First-principles data

BLYP gives Zr substituting for Ta in HfTa2Nb3N6 (P-6m2) (1 in 8) a density of states within about 0.4 eV of the Fermi level of 0.248 states/eV per atom.
GGA-PBEsol gives Mg₃Sc₂Co₂ (P2/m) a density of states within about 0.4 eV of the Fermi level of 0.770 states/eV per atom.
r2SCAN+SOC gives a V(Ta) (q = 0) center (site 5 of 5) in Ta₅WCN₅ (Pm) (24-atom cell, from the pure elements) (remark: doubtful: it includes the strain energy of another functional's geometry) a defect formation energy of 3.83 eV.
HSE06 gives a V(Pd) (q = 0) center (site 2 of 3) in Y₄Pd₃Ge (Pmm2) (32-atom cell, from the pure elements) (remark: doubtful: it includes the strain energy of another functional's geometry) a defect formation energy of 2.27 eV.
r²SCAN predicts that Ba₂Sr₃CaO₆ (C2) (remark: doubtful) has a mean electron mass of 0.52 electron masses.
HSE06 gives an Au(Ag) center (next to 5 Ag and 7 Pt) in Pt₇Ag₅ (P2/m) (1 in 10) a density of states within about 0.4 eV of the Fermi level of 0.579 states/eV per atom.
r²SCAN predicts that the (100) surface of InBi3Te4 (I4/mmm) (12.8 Å film) (remark: doubtful) has a density of states within about 0.2 eV of the Fermi level of 0.470 states/eV per atom.
GGA-PBEsol predicts that the (11-20) surface of CoNi3Cu2 (P3m1) (7.4 Å film) has a calculated band gap of 0.00 eV.